[r2SCAN on HSE06 geometries] diamond cubic Si in Fd-3m, B on Si's site next to interstitial Mn, charge +1, spin 5/2, about C3v symmetry, nucleus: Si with 4 Si at 2.35 to 2.36 Å, 4.64 Å from the atom with the most spin, mean of 3 alike (remark: the isotropic part lacks core polarization): ²⁹Si Fermi contact term = -2.09 MHz, anisotropic ²⁹Si hyperfine constant b (A∥ = a + 2b) = -0.30 MHz